| Crystal | Symmetry | System | Method | Result |
|---|---|---|---|---|
| BaCdSe2 | Pnma | (101) surface | DFT-r2SCAN | specific surface energy 0.4 J/m^2 |
| Cs$_3$Ir$_8$O$_{16}$ | C2/m, no. 12 | - | DFT-r2SCAN | volumetric mass density 7.74 g/cm^3; energy relative to competing phases 77 meV/atom; E$_{coh}$ 4.83 eV atom⁻¹; Fermi-level density of states 0.65 per eV per atom |